Simulation summary

| Compound | Functional | Remark | Result |
|---|---|---|---|
| amorphous W0.57Cu0.43 | DFT (r2SCAN) | a learned potential made the glass; the alloy has partly unmixed; some cells are partly ordered; this method failed its lab check | combined electronic and vibrational thermal conductivity at 100 K 2.10 W/mK; combined electronic and vibrational thermal conductivity at 150 K 2.97 W/mK; combined electronic and vibrational thermal conductivity at 200 K 3.81 W/mK; combined electronic and vibrational thermal conductivity at 250 K 4.64 W/mK; combined electronic and vibrational thermal conductivity at 400 K 7.13 W/mK; combined electronic and vibrational thermal conductivity at 500 K 8.82 W/mK |
| amorphous Ca–Ti (70 at.% Ca and 30 at.% Ti) | DFT (r2SCAN) | a learned potential made the glass; the alloy has partly unmixed; this method failed its lab check | combined electronic and vibrational thermal conductivity at 600 K 12.4 W/mK |